Q: What does DFT-LDA give for an atomically thin sheet of Ge2PtS2Te2 (C2/m, #12) (1 layer)?
A: The EA is 5.0 eV.

Q: What does r2SCAN meta-GGA give for the (11-20) surface of CdZn4Se4Te (R3m) (6.1 Å film)?
A: The EA is 3.6 eV.